Calculated properties

formula	system	method	remark	CBM shift upon doping, with host-core alignment [eV]	spectral weight PKm(k) of the conduction band edge state [%]	proportion of the CBM wavefunction residing on Zn [%]	difference in conduction band edge energy between spin channels (minority minus majority) [eV]
F-43m 3C-SiC with 1.56% Zn occupancy of the Si site (7.6×10²⁰ cm⁻³)	non-SOC calculation, ordered array of neutral impurities, host at its undoped r2SCAN lattice constants	TASK on r²SCAN geometries	not checked against measurements	0.079	98	1.2	0.005
Si (Fd-3m) with Zn on 0.781% of the Si sites (3.9×10²⁰ cm⁻³)	periodic array of neutral dopants, at the undoped r2SCAN lattice, no spin-orbit coupling	LAK on r²SCAN geometries	not checked against measurements; its carriers are neither clearly free nor bound	0.042	99	0.4	0.003